First-principles data

| crystal | symmetry | functional | bulk modulus K [GPa] |
|---|---|---|---|
| MnFeCoNi₅ | Pmm2 | MEAM (force field) | 186 |